single adsorbed titanium atom on (110)-oriented molybdenum strained 3% in biaxial tension; r²SCAN+rVV10 (remark: this method missed its lab check on metal adatoms); adsorption energy from the free atom (negative if bound) -4.855 eV
tetragonal (P42/nmc) HfO2 with Mg on 6.25% of the cation sites and Nb on 12.5% of the cation sites, stress-free, one quasi-random Hf26Nb4Mg2O64 cell; LDA (remark: not checked against measurements; the tetragonal cell is distorted, and is tetragonal only on average; the cell is held, and may deform if free); mean optical permittivity 5.35
monoclinic hafnium dioxide, defect pair of Ba incorporated on the Hf sublattice and Ba incorporated on the Hf sublattice, charge -1, spin 1/2, about C1 symmetry, nucleus: Ba with 9 O at 2.35 to 3.32 Å, part of the defect, 2.57 Å from the atom with the most spin; r²SCAN on HSE06 geometries (remark: this charge is never the stable one); quadrupole coupling eQVzz/h of ¹³⁷Ba -104 MHz; net spin on the atom (in its Voronoi cell) -0.003 electrons
Zn/Zr co-substituted AlN in the layered hexagonal phase, kept flat, with cation-site fractions of 8.33% and 8.33%, respectively, on a wurtzite-phase (0001) template at +1% epitaxial strain, single quasirandom Al₄₀Zn₄Zr₄N₄₈ supercell; r²SCAN+rVV10 (remark: not checked against measurements); energy relative to the wurtzite film 291.1 meV per formula unit
tetragonal (P42/nmc) HfO₂ with Se on 1.56% of the anion sites, σ = 0, Hf₃₂O₆₃Se supercell; r²SCAN+rVV10 (remark: the tetragonal cell is distorted, and is tetragonal only on average; the cell is held, and may deform if free); effective polar phonon frequency 216 cm-1
gaseous InMe2(NHtBu), name: (tert-butylamido)dimethylindium; G0W0@ωB97X-D3(BJ)//ωB97X-D3(BJ) (remark: not checked against measurements); binding energy of occupied level 8 (counted from the highest, with levels of like energy grouped) 14.1 eV; binding energy of occupied level 9 (counted from the highest, with levels of like energy grouped) 15.1 eV; binding energy of occupied level 10 (counted from the highest, with levels of like energy grouped) 15.7 eV; binding energy of occupied level 11 (counted from the highest, with levels of like energy grouped) 17.9 eV; binding energy of occupied level 12 (counted from the highest, with levels of like energy grouped) 21.4 eV; binding energy of occupied level 13 (counted from the highest, with levels of like energy grouped) 22.1 eV
Ir(cod)Cp adsorbed on Ir(111) precovered with 7.4 O per nm², 1.61 nm² cell, cod: 1,5-cyclooctadiene; rev-vdW-DF2; shortest bond from adsorbate C to surface Ir 2.18 Å; longest Ir-C bond length within the adsorbate 2.33 Å; longest C-C bond length within the adsorbate 1.54 Å; C-H bond length within the adsorbate 1.17 Å
amorphous In-Ga oxide (In:Ga = 1:1), O atom (bonded to 2 In and 1 Ga; 3.65 Å from the defect) at interstitial H (charge +1; as a hydroxyl; nearest metals Ga at 2.3 Å, Ga at 2.4 Å, Ga at 2.7 Å, Ga at 2.8 Å and In at 2.9 Å); r²SCAN (remark: not checked against measurements; a learned potential made the glass; without the cell's charged background, about 0.2 eV higher per unit of positive charge; with the core hole its sign may differ); initial-state O 1s binding-energy shift (relative to its element's mean in the defect-free film) -0.07 eV; initial-state O 1s binding-energy shift (relative to the same atom without the defect) 0.21 eV
unsupported 6-cation-layer HfO₂ (001) slab cleaved from the monoclinic P21/c phase, 2×1 cell, bare, 2 Nd and 1 V_O per 53 Å² cell with Nd substituted for Hf, dopants in the outermost cation layer; r²SCAN on r²SCAN+rVV10 geometries (remark: not checked against measurements; includes a lasting rearrangement of the host); solution energy (taking up hexagonal Nd2O3 and giving off monoclinic HfO2) -0.597 eV per Nd; change on doping in the vacuum-level step (face near the dopants minus far face) -1.57 eV
Nb_5 cluster on a 1T-HfS₂ monolayer, lowest-energy isomer identified, without surface reaction; PBEsol (remark: the same calculation in r2SCAN+rVV10 missed its lab check); binding energy per atom against isolated adatoms (positive if bound) 0.26 eV; energy per atom relative to the bulk metal 1.66 eV
amorphous mixed oxide of indium, gallium and zinc in the atomic proportions 3:1:1, O atom (bonded to 2 In and 1 Ga; to 2 In, 1 Ga and 1 Zn without the defect; 1.80 Å from the defect) at an O vacancy (charge +2; the missing O was bonded to 2 In and 1 Ga; nearest metals Ga at 1.8 Å, In at 2.0 Å, In at 2.5 Å, In at 3.4 Å and Zn at 3.5 Å); HSE06 on r²SCAN geometries (remark: such values missed their lab check; a learned potential made the glass; includes a lasting rearrangement of the glass); quadrupole coupling C_Q of ¹⁷O 5.98 MHz
aqueous cleavage of the B-O bond of [BF3-OSiH3]⁻ (a cluster model of borosilicate glass) by acid hydrolysis with H3O⁺, 3 additional explicit water molecules, 1 M etchant, direct pathway without adduct formation; B3LYP-D4/C-PCM (remark: this method missed its lab check); Gibbs energy rise at 25 °C (between the two points that set ωB97M-V's barrier) 110.5 kJ/mol
4H-silicon carbide, defect pair of S incorporated on the C sublattice and S incorporated on the C sublattice, 4H polytype, charge +1, spin 1/2, on the hexagonal site of C and the quasi-cubic site of C, about Cs symmetry, nucleus: C with 4 Si at 1.84 to 1.89 Å, 1.84 Å from the atom with the most spin; HSE06; isotropic ¹³C hyperfine coupling a 40.2 MHz; axial ¹³C hyperfine coupling b (A∥ = a + 2b) 1.32 MHz; net spin on the atom (in its Voronoi cell) 0.032 electrons; net s spin on the atom (in its PAW sphere) 0.005 electrons; net p spin on the atom (in its PAW sphere) 0.003 electrons
aluminum nitride, defect pair of Ca incorporated on the Al sublattice and Ge incorporated on the Al sublattice, charge state +1, total spin 1/2, approximate point group C1; PBEsol on HSE06 geometries; net spin on all the Al atoms 0.02 electrons; net spin on all the Ca atoms 0.05 electrons; net spin on all the Ge atoms 0.00 electrons; net spin on all the N atoms 0.94 electrons
fluorinated (101̄0) facet of wurtzite-phase ZnO carrying 11.9 F per square nanometre, reaction Zn* + 2 F* + 2 Hacnac(g) → Zn vacancy + Zn(acnac)2(g) + 2 HF(g) (acnac = 4-iminopent-2-en-2-olate) at a top Zn atom (originally bonded to 4 F and 1 O), cell area 1.34 nm²; rev-vdW-DF2//r²SCAN+rVV10 (remark: r2SCAN+rVV10 missed its lab check on which materials etch; the surface is metastable, as it has a lower form); overall reaction energy per atom removed 1.52 eV
free-standing (111) slab of polar orthorhombic (Pca21) Hf₀.₅Zr₀.₅O₂ with 6 cation layers, polar axis c, Hf and Zr in alternate planes, with 1 × (OH⁻ added on the positive face and H⁺ added on the negative face), doped with 2 N for O and 1 O vacancy per 45 Å² cell, dopants in the outermost cation layer at the polarization's positive face; PBEsol on r²SCAN+rVV10 geometries (remark: not checked against measurements; includes a lasting rearrangement of the host; sensitive to the arrangement of H); change on doping in the vacuum-level step (polarization's positive face minus polarization's negative face) -0.29 eV